First-principles data

the aqueous cleavage of the Si-N bond of Si(NHSiH3)(NH2)2-NHSiH3 (a cluster model of silicon nitride) by H3PO4 with H3O⁺, 3 further explicit waters, etchant at 1 mol/L, its parts already together, associative path; ωB97M-V/SMD//B3LYP-D4 (remark: this method missed its lab check; the change with temperature is unreliable; probably overstates the barrier, as another protonated group would leave first; ωB97M-V's Si-N barriers are far below those from measured etch rates); Gibbs free energy barrier at 80 °C (largest rise from the reactants or any preceding minimum): 39.5 kJ mol⁻¹; common logarithm of the transition-state theory (TST) rate per bond per second with 1 molar pre-associated etchant at 80 °C: 7.0; Gibbs free energy barrier at 160 °C (largest rise from the reactants or any preceding minimum): 42.1 kJ mol⁻¹; common logarithm of the transition-state theory (TST) rate per bond per second with 1 molar pre-associated etchant at 160 °C: 7.9
aqueous hydrolysis of the silicon model compound Si(SiH₃)F₂-SiH₃ at the Si-Si bond, in neat water with 4 additional explicit waters, associative route; ωB97M-V/SMD//B3LYP-D4 (remark: this method missed its lab check; the change with temperature is unreliable); Gibbs free energy barrier at 80 °C (largest rise from the reactants or any preceding minimum): 84.4 kJ mol⁻¹; log10 of the per-bond transition state theory rate in s⁻¹ at 80 °C in pure H2O: 0.4; Gibbs free energy barrier at 160 °C (largest rise from the reactants or any preceding minimum): 99.6 kJ mol⁻¹; log10 of the per-bond transition state theory rate in s⁻¹ at 160 °C in pure H2O: 0.9
HF attack on a SiF₃-OSi(OH)₃ cluster representing SiO₂ with Si–O bond rupture in aqueous medium, no further explicit waters, etchant at 1 mol/L, associative path; ωB97M-V/SMD//B3LYP-D4 (remark: this method missed its lab check; the change with temperature is unreliable); Gibbs free energy barrier at 80 °C (largest rise from the reactants or any preceding minimum): 108.0 kJ mol⁻¹; per-bond log10 TST rate (rate in s⁻¹) for 1 M etchant at T = 80 °C: -3.1
Si-O bond cleavage in the Si(OH)₃-OC(O)CH₃ cluster model of deposited SiO₂ by the HF₂⁻ anion in aqueous solution, microsolvated by 3 extra waters, 1 mol/L etchant, associative route; ωB97M-V/SMD//B3LYP-D4 (remark: this method missed its lab check; the change with temperature is unreliable); Gibbs free energy barrier at 80 °C (largest rise from the reactants or any preceding minimum): 34.8 kJ mol⁻¹; per-bond log10 TST rate (rate in s⁻¹) for 1 M etchant at T = 80 °C: 7.7